ordered Cs1.5Rb0.5AgP0.5As0.5 (Pm) was studied in LDA (remark: doubtful: it includes the strain energy of another functional's geometry), where its energy of mixing from Cs4Ag2PAs and Rb4Ag2PAs in the Amm2 structure equals 2.843 meV/atom.